Simulation summary

* anatase titania, pair made of W replacing Ti and a Ti vacancy defect, in the lowest form on its migration path: PBEsol (remark: not checked against measurements) Ω_rel for q = -2 with E_F at the valence-band maximum 1.7 Å^3, relaxation volume at charge -2, Fermi level at the bottom of the conduction band 4.1 Å^3
* Pca2_1 ZrO2 (011) slab in vacuum (12 cation layers), polar axis c, with 1 × (OH⁻ added on the positive face and H⁺ added on the negative face) per 38 Å² cell: one-shot HSE06 on r2SCAN+rVV10 orbitals and geometries (remark: not checked against measurements; sensitive to the arrangement of H; the k-mesh can miss a band edge) surface ionization energy at the positive end of the polarization 7.66 eV, IP (P⁻ surface) 6.40 eV, depth of the conduction band minimum below the vacuum level of the positive polar face 2.78 eV, electron affinity E_vac − E_C on the side with negative bound polarization charge 1.52 eV, theoretical band gap E_g (counting any surface states) 4.9 eV
* HfCp(NMe2)3 adsorbed on Si(100)-(2×1), with one F on each dimer atom, coverage 0.85 per nm², reacted: split into HfC9H17N2F (with F from the surface, unbound) and C2H6N (on Si), 1 Hf-N bond opened: RPBE-D3//r2SCAN+rVV10 (remark: not checked against measurements; other products may be lower) reactive adsorption energy from the gas (negative if exothermic) -1.48 eV
* methylated amorphous SiO2 (a model of SiOCH), with 2.8 Si-CH3 and 1.4 OH per nm², reaction O-H* + Ru(dmbd)(CO)3 → O-Ru(CO)3(dmbd·H)* (Ru(dmbd)(CO)3 = tricarbonyl(2,3-dimethylbutadiene)ruthenium) at a full inhibitor layer of bis(dimethylamino)dimethylsilane (bound by SiMe2(NMe2)2 + H* → SiC4H12N* + C2H7N; 0.7 per nm²), 1.45 nm² cell, gas at 10 Pa: transition-state theory on r2SCAN+rVV10 (remark: not checked against measurements; one patch of a glass that a learned potential made; the slab may have a lower form; with estimated vibrations) log10 of the first-order pre-exponential factor for reaction of the adsorbed species in s⁻¹ at 250 °C 11.9, log10 of the rate constant from the adsorbed state in s⁻¹ at 250 °C -18.3
* gaseous Si(NMe2)3(OMe), name: tris(dimethylamino)(methoxy)silane: ωB97M-V without VV10//ωB97X-D3(BJ) (remark: not checked against measurements) average static electronic dipole polarizability 20.9 Å^3
* unimolecular decomposition of TiHCl2(g) to TiCl2(g) and H(g): B2GP-PLYP-D3(BJ)//ωB97X-D3(BJ) (remark: not checked against measurements) bond dissociation energy at 0 K 2.34 eV
* AgCl(100), reaction Ag* + Cl* + CH4(g) → Ag vacancy + Ag(CH3)(g) + HCl(g) at a top Ag atom (originally bonded to 4 Cl), 1.81 nm² cell: RPBE//r2SCAN+rVV10 (remark: r2SCAN+rVV10 missed its lab check on which materials etch; the whole slab distorted, so it may not be the real surface) overall reaction energy per removed atom 2.33 eV
* gas-phase dissociation BCl2(OtBu) → BCl2 + OtBu: PBE0-D3(BJ)//ωB97X-D3(BJ) (remark: not checked against measurements) bond dissociation energy at 0 K 5.60 eV